Calculated properties

crystal & symmetry & system & theory & remark & result \\
\hline
adsorbate-free Al(111) & - & intact adsorbed pyridine, coverage 0.91 per nm² & r2SCAN on r2SCAN+rVV10 geometries & - & work function with the adsorbate 2.78 eV \\
N dopant at the O site of amorphous In-Ga-O with cation ratio In:Ga = 1:1 & - & at an O site originally bonded to Ga at 1.83 Å, In at 2.09 Å, In at 2.10 Å & r2SCAN meta-GGA & a learned potential made the glass; not checked against measurements, and a related check on crystals missed; a single hole may be bound too weakly; one site in one model; includes a lasting rearrangement of the glass; the holes would rather be in the valence band & effective correlation energy U 1.45 eV \\
TMS-functionalized α-cristobalite SiO$_{2}$(101) with 2.4 O-TMS and 2.4 OH per nm² & - & C atom (in C5H8O2; bonded to 3 H and C; one of 2 alike) of reacted acetylacetone (enol) (turned into C6H11O2 (with CH3 from the slab, on Si)), coverage 0.61 per nm² & HSE06 ΔSCF on r2SCAN+rVV10 geometries & not checked against measurements; one of several forms of this termination; other products may be lower & core-level C 1s binding-energy shift (relative to C bonded to 3 H and C in gaseous Hacac, 1.50 Å from its heavy neighbour) -1.54 eV \\
low-density amorphous structure of InGaZnO$_{4}$ at 5.24 grams per cubic centimetre & - & hydroxyl's H at interstitial H (charge +1) & HSE06 on r2SCAN geometries & such values missed their lab check, which had only other elements; a learned potential made the glass; some sites aren't minima in HSE06; some sites include a lasting rearrangement of the glass & size of the quadrupole coupling C_Q of ²H (mean over the 6 sites where its O is bonded to 2 In and 1 Zn) 0.264 MHz; size of the quadrupole coupling C_Q of ²H (mean over the 3 sites where its O is bonded to 1 In and 1 Ga) 0.265 MHz; size of the quadrupole coupling C_Q of ²H (mean over the 3 sites where its O is bonded to 1 In, 1 Ga and 1 Zn) 0.273 MHz; size of the quadrupole coupling C_Q of ²H (mean over the 3 sites where its O is bonded to 1 In and 2 Zn) 0.289 MHz \\
reaction Ru(cymene)(chd)* → Ru(chd)* + cymene* on Ru(10-15) & - & chd: 1,3-cyclohexadiene, cymene: p-cymene & rev-vdW-DF2 & the barrier may be far too high, as the path may not begin at the reactant's lowest pose & Ru-C distance in the transition state (breaking bond) 3.19 Å; magnitude of the transition state's imaginary frequency (rigid slab) 11 cm-1; net Bader charge on the adsorbate in the transition state -0.80 e; zero-point correction to the forward barrier -0.09 eV \\
cubic elemental silicon (Si) & Fd$\bar{3}$m & Pt dopant on the Si lattice site at the Shockley partial with 90° between its line and Burgers vector, Burgers vector 1/6⟨112⟩, line along ⟨110⟩, glide plane (111), core structure: glide set, with the double-period reconstruction, one defect per 15.4 Å of line & r2SCAN meta-GGA & this method missed its lab check & binding energy to the dislocation (positive if they attract, charge 0) 1.09 eV; binding energy to the dislocation (positive if they attract, charge -1) 1.16 eV \\
N-doped anatase TiO$_{2}$ (2 N on O sites and 1 O vacancy per 16 formula units) & - & lowest arrangement found, stress-free, space group Pm & r2SCAN+rVV10 & not checked against measurements & mean bond length of Ti 1.937 Å; shortest bond of Ti 1.802 Å; effective coordination number of Ti 5.7; largest displacement of Ti from its ideal site 0.25 Å; largest displacement of O from its ideal site 1.80 Å; largest displacement of N from its ideal site 0.24 Å \\
Y substituting for Zr paired with an O vacancy at the 180° domain wall on (010) in polar orthorhombic (Pca2₁) ZrO$_{2}$ & - & with the tetragonal pattern kept and the polar layers in register, charge +1, defect at (0, 0, 0) and (0.25, -0.25, 0.25) of the non-polar parent's cell, 3-fold O site, one defect per 54 Å² of wall, wall moving with oxygen staying in its cation tetrahedron & PBEsol on r2SCAN+rVV10 geometries & not checked against measurements; the defect's form is only metastable; the wall slides freely from some places; uncorrected for its images' field, which can attract the wall & highest overall climb for the wall to pass the defect (easier direction) 0.491 eV; highest overall climb for the wall to pass the defect (harder direction) 0.539 eV \\
CN/CoSi$_{2}$(110), Co/Si-terminated surface & - & 1.21 nm² cell & r2SCAN+rVV10//rev-vdW-DF2 & not checked against measurements & mean formation energy per adsorbate (10.7 per nm², against CH4(g), NH3(g) and H2(g)) 3.07 eV; mean formation energy per adsorbate (11.5 per nm², against CH4(g), NH3(g) and H2(g)) 3.24 eV; mean formation energy per adsorbate (13.2 per nm², against CH4(g), NH3(g) and H2(g)) 3.49 eV \\
gas-phase reaction TaF4I → TaF3I + F & - & - & ωB97M(2)//PBE0-D3(BJ) & - & bond dissociation enthalpy at 298 K 564.6 kJ/mol \\
gaseous AlH(NH2) & - & name: amidohydridoaluminium & binary-encounter-Bethe (BEB) theory on Hartree-Fock orbitals with an ωB97M-V threshold & not checked against measurements & electron-impact ionization rate coefficient (Maxwellian electrons, kT = 2 eV) 5.9e-16 m³/s; electron-impact ionization rate coefficient (Maxwellian electrons, kT = 3 eV) 3.2e-15 m³/s; electron-impact ionization rate coefficient (Maxwellian electrons, kT = 5 eV) 1.5e-14 m³/s; electron-impact ionization rate coefficient (Maxwellian electrons, kT = 10 eV) 5.9e-14 m³/s \\
3C-SiC & F-43m & Zr on Si's site, neutral, 1e20 defects/cm³ & PBEsol (partly with r2SCAN force constants) + T-matrix and Boltzmann transport & the same calculation in r2SCAN missed its lab check; from a small supercell, whose images affect the defect strongly & mean phonon-defect scattering rate from the force-constant change alone (2 THz) 0.31 ns⁻¹; mean phonon-defect scattering rate from the force-constant change alone (3 THz) 1.8 ns⁻¹; mean phonon-defect scattering rate from the force-constant change alone (4 THz) 7.4 ns⁻¹; mean phonon-defect scattering rate from the force-constant change alone (6 THz) 100 ns⁻¹; mean phonon-defect scattering rate from the force-constant change alone (8 THz) 120 ns⁻¹; mean phonon-defect scattering rate from the force-constant change alone (12 THz) 27 ns⁻¹ \\